{"formula": "SrRbSbCl6", "sg": "P312", "xc": "PET-OMAD-S+D3(BJ) (machine-learned potential)", "remark": "doubtful: it relaxed to a cell whose proportions differ from the given one's by over 8%; without LO-TO splitting", "highest zone-center phonon [cm-1]": 242}
{"formula": "In5GaP4As2", "sg": "P3m1", "xc": "r2SCAN", "remark": "without LO-TO splitting", "highest zone-center phonon [cm-1]": 358}
{"formula": "TaTiSi2C4", "sg": "P3m1", "xc": "r2SCAN", "remark": "without LO-TO splitting", "highest zone-center phonon [cm-1]": 839}
{"formula": "PdNb", "sg": "P4/nmm", "xc": "r2SCAN", "remark": "without LO-TO splitting", "highest zone-center phonon [cm-1]": 228}
{"formula": "SnCo2Ti", "sg": "Fm-3m", "case": "on the lattice of HfCo2Sn", "xc": "PBEsol", "remark": "without LO-TO splitting", "highest zone-center phonon [cm-1]": 193}
{"formula": "In2B2AsSb3", "sg": "P-4m2", "xc": "PBEsol", "remark": "without LO-TO splitting", "highest zone-center phonon [cm-1]": 515}
{"formula": "AgCsS", "sg": "P4/nmm", "xc": "MACE-MPA-0 (machine-learned potential)", "remark": "without LO-TO splitting", "highest zone-center phonon [cm-1]": 207}
{"formula": "ZnLiRbF6", "sg": "P312", "case": "-1.5% uniaxial strain along [0001]", "xc": "r2SCAN", "remark": "without LO-TO splitting", "highest zone-center phonon [cm-1]": 491}
{"formula": "Zr2Hf3Sc", "sg": "P-62m", "xc": "HSE06", "remark": "without LO-TO splitting", "highest zone-center phonon [cm-1]": 227}
{"formula": "CaTiSb2", "sg": "R3m", "xc": "MACE-MPA-0 (machine-learned potential)", "remark": "without LO-TO splitting", "highest zone-center phonon [cm-1]": 200}
{"formula": "TiSi3C4", "sg": "Pmm2", "case": "+1% biaxial strain in the (001) plane", "xc": "r2SCAN+D3(BJ)-ATM", "remark": "without LO-TO splitting", "highest zone-center phonon [cm-1]": 846}
{"formula": "YInSc2N4", "sg": "P2/m", "xc": "PBEsol", "remark": "without LO-TO splitting", "highest zone-center phonon [cm-1]": 612}